Computed values

When antiperovskite Sr3GeO (Pnma) is calculated with r²SCAN+rVV10, the low-frequency dielectric constant is 26.1.
When CaMg4Pd (Cmcm) (wavelength: 532, thickness: 10) is calculated with PBEsol, for the best-conducting or the mean polarisation, the lowest plasmon resonance energy (max-conductivity or avg. polarization) is 10.25 eV.
When paraelectric SbSI is calculated with r²SCAN with spin-orbit coupling, the r²SCAN spin-splitting energy ΔE at the VBM is 0.000 meV, the Rashba spin-orbit coupling strength at the top of the valence band in r2SCAN is 0.00 eV Å, the r2SCAN spin splitting at the conduction band minimum is 0.000 meV, the Rashba coupling strength α_R at the bottom of the conduction band in r2SCAN is 0.00 eV Å and the valley splitting at the valence band maximum (r2SCAN) is 0.000 meV.
We ran r²SCAN+rVV10 on Mg4SbS2Br (I-42m) and found that its volume per atom is 26.7 Å³ per atom.